First-principles data

r²SCAN predicts that MgHg2Sn2Se5 (space group R3m) has a theoretical density of 7.179 g/cm³, a ⟨dNN⟩ of 2.863 angstrom, a length of lattice vector a of 4.102 angstrom and an average Hg-site bond length (6 nearest neighbors) of 2.904 angstrom. GGA-PBEsol predicts that BaYCa2Pt (space group P4/mmm, No. 123) has a theoretical density of 4.678 g/cm³, a ⟨dNN⟩ of 3.020 angstrom, a length of lattice vector a of 5.728 angstrom, a unit-cell parameter c of 5.426 angstrom and an average Y-site bond length (2 nearest neighbors) of 2.713 angstrom. rVV10 predicts that La2YCl3 (space group C2/m) has a theoretical density of 4.272 g/cm³, a ⟨dNN⟩ of 2.786 angstrom, a length of lattice vector a of 6.805 angstrom, a cell length b of 11.69 angstrom, a unit-cell parameter c of 9.430 angstrom and a β angle of the conventional unit cell of 101.3 °. r²SCAN predicts that Sc2AlGa (space group Amm2, No. 38) has a theoretical density of 3.902 g/cm³, a ⟨dNN⟩ of 2.743 angstrom, an average distance d_avg from Ga to the 9 nearest atoms of 2.853 angstrom and an average distance d_avg from Al to the 9 nearest atoms of 2.856 angstrom. HSE gives CdZn3Te2Se2 (space group Amm2, No. 38) a theoretical density of 5.453 g/cm³, a ⟨dNN⟩ of 2.565 angstrom, a length of lattice vector a of 4.254 angstrom, a cell length b of 8.569 angstrom, a unit-cell parameter c of 12.06 angstrom and an average distance d_avg from Te to the 4 nearest atoms of 2.680 angstrom. GGA-PBEsol predicts that HfAuZn (space group P-6m2, No. 187) has a theoretical density of 14.36 g/cm³, a ⟨dNN⟩ of 2.703 angstrom, a length of lattice vector a of 4.467 angstrom, a unit-cell parameter c of 2.950 angstrom and an average Au-site bond length (3 nearest neighbors) of 2.579 angstrom. r²SCAN gives TiSn3C4 (space group P3m1) a theoretical density of 6.108 g/cm³, a ⟨dNN⟩ of 2.127 angstrom, a length of lattice vector a of 3.527 angstrom, a unit-cell parameter c of 11.41 angstrom and an average Sn-site bond length (4 nearest neighbors) of 2.176 angstrom. GGA-PBEsol predicts that In2CoSn (space group P6_3/mmc, No. 194) has a theoretical density of 8.490 g/cm³, a ⟨dNN⟩ of 2.709 angstrom, a length of lattice vector a of 4.635 angstrom, a unit-cell parameter c of 8.562 angstrom and an average In-site bond length (11 nearest neighbors) of 3.013 angstrom. GGA-PBEsol gives Mg4Zn2S3Se3 (space group P3m1, No. 156) a theoretical density of 3.362 g/cm³, a ⟨dNN⟩ of 2.439 angstrom, a length of lattice vector a of 4.026 angstrom, a unit-cell parameter c of 19.74 angstrom and an average Mg-site bond length (4 nearest neighbors) of 2.489 angstrom. r²SCAN gives BeMg3SeTe3 (space group Cm, No. 8) a theoretical density of 3.902 g/cm³, a ⟨dNN⟩ of 2.542 angstrom, a length of lattice vector a of 15.88 angstrom, a cell length b of 4.335 angstrom, a unit-cell parameter c of 7.568 angstrom and a β angle of the conventional unit cell of 117.3 °. r²SCAN gives CoTe (space group P6_3/mmc, No. 194) a theoretical density of 8.984 g/cm³, a ⟨dNN⟩ of 2.599 angstrom, a length of lattice vector a of 3.867 angstrom, a unit-cell parameter c of 5.326 angstrom and an average Co-site bond length (8 nearest neighbors) of 2.615 angstrom. In the lab, CoTe (P63/mmc) shows a density of 8.77 g/cm³ (B8) and a = 3.89, c = 5.36 Å (NiAs type). r²SCAN gives AuTi2As3 (space group P-4m2, No. 115) a theoretical density of 8.252 g/cm³, a ⟨dNN⟩ of 2.645 angstrom, a length of lattice vector a of 3.646 angstrom, a unit-cell parameter c of 7.832 angstrom and an average Au-site bond length (8 nearest neighbors) of 2.722 angstrom.